Q: What does PET-MAD-S 1.6 (machine-learned potential) give for R8 Ge (10-10) (6.5 Å layer with hydrogen surface passivation)?
A: The surface formation energy with respect to the bulk and H2 molecules is 0.408 J/m^2.

Task: estimate the DFT (PBEsol) result for LiRh2As (110) (space group No. 225) (film thickness 6.2 Å).
Answer: E_surf 1.2 J/m^2

Q: What does DFT (r2SCAN) give for TiNbRu4Al2 (10-10) (space group No. 166) (film thickness 6.2 Å) (remark: doubtful: it includes the strain energy of another functional's geometry)?
A: The E_surf is 3.0 J/m^2.

Q: What does DFT (LDA) give for CsLi2AuS2 (space group No. 12)?
A: The electron effective mass is 0.54 m_e.

Task: estimate the MACE-MPA-0 (machine-learned potential) result for a neutral Mn vacancy in MnCoSb6 (space group C2/m) (32-atom cell, from the pure elements).
Answer: defect formation energy 1.0 eV

Task: estimate the HSE06+D3(BJ) result for a nanosheet of Bi3SbTe6 (space group No. 8) (2-layer-thick film).
Answer: ionisation energy 5.1 eV

Task: estimate the PBE+rVV10L result for hcp Ru (10-10) (film thickness 7.0 Å).
Answer: workfunction 4.9 eV
Experimentally, it has a work function of 4.6 eV (single crystal, (10-10) face, recommended from several methods).

Q: What does MACE-MPA-0 (machine-learned potential) give for ScAlO3 (space group No. 161)?
A: The transverse wave speed cT in a polycrystalline solid is 5.086 km/s and the Debye temperature from elastic constants is 780.6 K.
Experimentally, ScAlO3 (perovskite, Pnma) has a transverse speed of sound of 5.72 km/s (isotropic aggregate).

Q: What does PBE+D3(BJ) give for a neutral missing Te atom (site 1 of 5) in Bi5SbSeTe5 (space group No. 156) (supercell size: 36 atoms)?
A: The average nearest-neighbor outward relaxation at the defect site is -0.123 angstrom and the largest displacement magnitude among host-lattice atoms is 0.168 angstrom.

Q: What does DFT (PBE) give for CsCl-type IrGa (110) (space group No. 221) (film thickness 4.3 Å)?
A: The workfunction is 4.9 eV.

Task: estimate the PET-OMAD-S+D3(BJ) (machine-learned potential) result for a nanosheet of ordered InSe0.5S0.5 (space group No. 160) (4-layer-thick film).
Answer: energy of cleavage 0.6 J/m^2

Q: What does rev-vdW-DF2 give for a nanosheet of MnNiSe2 (space group No. 160) (2-layer-thick film)?
A: The nearest-neighbor distance averaged over all atoms is 2.361 angstrom, the thickness d from the bottommost to the topmost atom is 9.563 angstrom and the mean spacing of neighbouring layers is 6.244 angstrom.